Calculated properties

With rev-vdW-DF2//r2SCAN+rVV10, we obtain for initially clean α-MoO3(010) after 1:2 replacement of oxygen by fluorine (3.1 O nm⁻² replaced) (in-plane supercell area: 1.29 nm2) (remark: the slab may be too thin) a shift of the vacuum level from the unmodified surface, relative to the potential deep in the slab of -0.24 eV.
With HSE06//r2SCAN+rVV10, we obtain for surface-hydroxylated m-ZrO2(001) having 7.5 bridging hydroxyls (OH) per nm² and then taking up 1.9 HF/nm² (in-plane supercell area: 1.07 nm2) a shift of the vacuum level from the unmodified surface, relative to the potential deep in the slab of -0.11 eV.
With rev-vdW-DF2//r2SCAN+rVV10, we obtain for F-covered Si(111) at 2.6 F atoms/nm², starting from the clean (2×2) reconstruction with adatoms and rest atoms (in-plane supercell area: 1.53 nm2) (remark: a rebuilt layer, which a real surface needn't reach; r2SCAN+rVV10 missed its lab check on level shifts) a shift of the vacuum level from the unmodified surface, relative to the potential deep in the slab of 0.42 eV.